{"formula": "vacancy on the Ga site near the interface of SiO₂ on both polar surfaces of Al₀.₂₅Ga₀.₇₅N", "case": "1.2-Å depth in Al₀.₂₅Ga₀.₇₅N relative to interface 2, (0001̄) (N-polar) Al₀.₂₅Ga₀.₇₅N face adjoining SiO₂, bonded to 4 N atoms", "xc": "r2SCAN meta-GGA", "remark": "one site in one model; a metastable level in HSE06; the defect moves or rebonds away from this site; includes a wider rearrangement of the stack; not converged with the cell's size; the same calculation in HSE06 missed its lab check", "thermodynamic charge-state transition energy (+2/-1) from the valence band top of Al₀.₂₅Ga₀.₇₅N [eV]": 1.26, "thermodynamic charge-state transition energy (0/-1) from the valence band top of Al₀.₂₅Ga₀.₇₅N [eV]": 1.03}
{"formula": "V_Al defect in the interface region of Al₂O₃ on Al₀.₂₅Ga₀.₇₅N(0001)", "case": "4.1-Å depth in Al₀.₂₅Ga₀.₇₅N relative to interface 2, (0001̄) (N-polar) Al₀.₂₅Ga₀.₇₅N face adjoining Al₂O₃, bonded to 4 N atoms", "xc": "r2SCAN meta-GGA", "remark": "one site in one model; one charge is only metastable; the defect moves or rebonds away from this site; not converged with the cell's size; the same calculation in HSE06 missed its lab check", "thermodynamic charge-state transition energy (+4/+3) from the valence band top of Al₀.₂₅Ga₀.₇₅N [eV]": -0.27}